Computed values

alpha-PbO (P4/nmm, #129), +2.25% biaxial (001) strain at constant perpendicular cell length; rev-vdW-DF2 (remark: doubtful); hole mass (harmonic mean over directions): 2.869 m_e
Ga2Sc2YN5 (R3m, #160), at the lattice parameters of YSc2In2N5; RPBE; hole mass (harmonic mean over directions): 0.634 m_e
MgPbI4 (R-3m, #166); DFT-LDA; hole mass (harmonic mean over directions): 0.915 m_e
BaCaZr2O6 (I-42m); DFT (PBEsol); hole mass (harmonic mean over directions): 1.311 m_e